Ba2SnRuO6 in Fm-3m; GGA-PBE (remark: doubtful); spin polarization near the Fermi level -87.42 %
cubic Cs₂NaCoF₆ in #225, -1.5% uniaxial strain along [111], other dimensions held; GGA-PBEsol; spin polarization near the Fermi level -100 %; largest local spin magnetic moment μ_spin 3.085 Bohr magnetons; elastic strain energy 1.090 meV atom⁻¹; σ (uniaxial, tension positive) -1.160 GPa
tetragonal CeTi₂Ga₂Sb in #99, at 0.5 GPa; GGA-PBE; spin polarization near the Fermi level 44.98 %; largest local spin magnetic moment μ_spin 0.720 Bohr magnetons
Sr2FeNbO6 in P4/mmm; GGA-PBE (remark: doubtful); spin polarization near the Fermi level -40.90 %
L12 Ni₃Pd; WC; spin polarization near the Fermi level -80.94 %; G_Hill 95.14 GPa; isotropic Young's modulus in the Voigt–Reuss–Hill (VRH) scheme 250.8 GPa; elastic modulus C11 306.3 GPa; elastic modulus C12 191.4 GPa; elastic modulus C44 133.4 GPa
AuBe5-type HfNi₅; SCAN (remark: doubtful); spin polarization near the Fermi level -47.05 %; largest local spin magnetic moment μ_spin 0.856 Bohr magnetons
MnRu3B2C2 in P-6m2; GGA-PBEsol (remark: doubtful); spin polarization near the Fermi level -30.41 %; largest local spin magnetic moment μ_spin 1.136 Bohr magnetons
tetragonal Sr₂IrNiO₆ in #87, at 4 GPa; GGA-PBE (remark: doubtful); spin polarization near the Fermi level 22.18 %
Mn2NH in R-3m, on the lattice of Mn2NF; GGA-PBE (remark: doubtful); spin polarization near the Fermi level 7.52 %
Ca2TiVO6 in P4/mmm; GGA-PBE; spin polarization near the Fermi level 44.30 %
orthorhombic Fe₄Co in #69, +2% uniaxial strain along [010]; GGA-PBE; spin polarization near the Fermi level -1.29 %; largest local spin magnetic moment μ_spin 2.522 Bohr magnetons; elastic strain energy 2.999 meV atom⁻¹; σ (uniaxial, tension positive) 4.303 GPa
cubic Mo₃Co in #223; GGA-PBEsol; spin polarization near the Fermi level -23.11 %; largest local spin magnetic moment μ_spin 1.042 Bohr magnetons
RuCo6Ni in Pm; GGA-PBEsol; spin polarization near the Fermi level -36.97 %; largest local spin magnetic moment μ_spin 1.660 Bohr magnetons
cubic MnFePd₆ in #225; GGA-PBEsol (remark: doubtful); spin polarization near the Fermi level -17.85 %
orthorhombic FeNiB₂ in #38, +2.4% uniaxial strain along [010]; LDA (remark: doubtful); spin polarization near the Fermi level -19.79 %
Ti4Co5Ni in P4/mmm; GGA-PBE; spin polarization near the Fermi level -9.59 %
rhombohedral Mg₂LaNi₉ in #166, -0.5% biaxial strain in the (0001) plane; optB88-vdW (remark: doubtful); spin polarization near the Fermi level -14.98 %
VWSe₄, free-standing 2D crystal; GGA-PBE (remark: doubtful); spin polarization near the Fermi level -16.00 %; largest local spin magnetic moment μ_spin 0.288 Bohr magnetons
VSnSe4, sheet, +1% uniaxial strain in its plane, at right angles to a shortest lattice vector; r²SCAN (remark: doubtful); spin polarization near the Fermi level 64.24 %; largest local spin magnetic moment μ_spin 1.246 Bohr magnetons
tetragonal LiLaRu₂O₆ in #123, at 5 GPa; GGA-PBE (remark: doubtful); spin polarization near the Fermi level 10.54 %; largest local spin magnetic moment μ_spin 0.326 Bohr magnetons
trigonal PdNi₂ in #164, +1% uniaxial strain along [0001]; GGA-PBEsol (remark: doubtful); spin polarization near the Fermi level -76.55 %
trigonal CdCuO₂ in #156, +0.8% uniaxial strain along [0001]; GGA-PBEsol; spin polarization near the Fermi level -30.24 %; elastic strain energy 0.316 meV atom⁻¹; σ (uniaxial, tension positive) 0.814 GPa
trigonal Mn₃Co₆Ga₂Sn in #164, -3.6% uniaxial strain along [0001]; GGA-PBE (remark: doubtful: the average over energy may be far from the value at the Fermi level itself, and can even change the other way); spin polarization near the Fermi level 64.54 %
Sr2TiRuO6 in P4/mmm; GGA-PBEsol (remark: doubtful); spin polarization near the Fermi level 21.76 %; largest local spin magnetic moment μ_spin 0.462 Bohr magnetons
Lu2FeCoC2 in Pmmm; r²SCAN; spin polarization near the Fermi level -7.13 %; largest local spin magnetic moment μ_spin 1.503 Bohr magnetons
hexagonal Ti₃Co₃Ge₂Si in #189, +1% biaxial strain in the (0001) plane; GGA-PBE; spin polarization near the Fermi level 11.77 %; largest local spin magnetic moment μ_spin 0.308 Bohr magnetons; elastic strain energy 1.135 meV atom⁻¹; avg. in-plane stress (+ = tension) 1.696 GPa
Li4TaIr3O8 in R-3m; GGA-PBEsol; spin polarization near the Fermi level 43.96 %
hexagonal IrRh₂Co₉ in #189, +0.75% biaxial strain in the (0001) plane; LDA; spin polarization near the Fermi level -19.17 %; largest local spin magnetic moment μ_spin 1.697 Bohr magnetons
cubic Co₃Te₄ in #227; GGA-PBE (remark: doubtful); spin polarization near the Fermi level -11.84 %; largest local spin magnetic moment μ_spin 0.343 Bohr magnetons
full-Heusler TiCo₂Sn; LAK (remark: doubtful: the average over energy may be far from the value at the Fermi level itself, and can even change the other way); spin polarization near the Fermi level 97.36 %
cubic VMn₂Al in #221; GGA-PBE (remark: doubtful: the average over energy may be far from the value at the Fermi level itself, and can even change the other way); spin polarization near the Fermi level -71.05 %
Ba2VRuO6 in P4/mmm; GGA-PBEsol (remark: doubtful); spin polarization near the Fermi level 7.67 %